In experiments on FeSbO4 (rutile, P42/mnm), the density is 6 g/cm³ (powder).
Q: What does r2SCAN+U give for monoclinic ferric antimonate (P2$_{1}$/c)?
A: The density ρ is 6.01 g cm⁻³ and the energy above the lowest-energy combination of other phases is -81 meV atom⁻¹.

Task: estimate the r2SCAN+rVV10 result for rhombohedral SnZn$_{4}$O$_{5}$ (R-3m).
Answer: density ρ 6.47 g cm⁻³, energy above the lowest-energy combination of other phases 242 meV atom⁻¹, atomisation energy per atom 3.83 eV/atom and Fermi-level density of states 0.31 per eV per atom

Task: estimate the r²SCAN result for Ti3N (P42/mnm).
Answer: density ρ 4.71 g cm⁻³, atomisation energy per atom 5.80 eV/atom and Fermi-level density of states 0.223 per eV per atom

Task: estimate the r²SCAN result for Mg2MnRuN4 (I-4m2).
Answer: density ρ 5.66 g cm⁻³, atomisation energy per atom 4.47 eV/atom and Fermi-level density of states 0.15 per eV per atom

Task: estimate the r2SCAN+U result for monoclinic Cr$_{16}$O$_{23}$ (C2).
Answer: density ρ 5.15 g cm⁻³ and energy above the lowest-energy combination of other phases 44 meV atom⁻¹

As measured, LiBr (Fm-3m) has a density of 3.464 g/cm³ (298 K, given as specific gravity) and a cohesive energy of 614 kJ/mol (heats of formation).
Q: What does r2SCAN+rVV10 give for rock-salt LiBr (Fm-3m)?
A: The density ρ is 3.58 g cm⁻³, the energy above the lowest-energy combination of other phases is -927 meV atom⁻¹ and the atomisation energy per atom is 3.29 eV/atom.

Q: What does r²SCAN give for trigonal NiVC (P-3)?
A: The density ρ is 6.82 g cm⁻³, the energy above the lowest-energy combination of other phases is 115 meV atom⁻¹, the atomisation energy per atom is 5.94 eV/atom and the Fermi-level density of states is 0.72 per eV per atom.

Task: estimate the r²SCAN result for V3Pd5Cu (Imm2).
Answer: density ρ 9.78 g cm⁻³, energy above the lowest-energy combination of other phases -2 meV atom⁻¹, atomisation energy per atom 4.54 eV/atom and Fermi-level density of states 0.69 per eV per atom

Q: What does r²SCAN give for monoclinic CaB$_{2}$TeO$_{6}$ (Cc)?
A: The density ρ is 4.09 g cm⁻³, the energy above the lowest-energy combination of other phases is 97 meV atom⁻¹ and the atomisation energy per atom is 5.66 eV/atom.

Q: What does r²SCAN give for hexagonal CuSrAsF$_{7}$ (P6$_{3}$mc)?
A: The density ρ is 3.80 g cm⁻³, the energy above the lowest-energy combination of other phases is 229 meV atom⁻¹ and the atomisation energy per atom is 3.98 eV/atom.

Q: What does r²SCAN give for YScMnNiIr (Pnma)?
A: The density ρ is 8.06 g cm⁻³, the energy above the lowest-energy combination of other phases is 32 meV atom⁻¹, the atomisation energy per atom is 5.22 eV/atom and the Fermi-level density of states is 0.47 per eV per atom.

Q: What does r²SCAN give for monoclinic CoHf$_{2}$SrP$_{4}$ (P2$_{1}$/m)?
A: The density ρ is 6.96 g cm⁻³, the energy above the lowest-energy combination of other phases is 75 meV atom⁻¹, the atomisation energy per atom is 5.22 eV/atom and the Fermi-level density of states is 0.32 per eV per atom.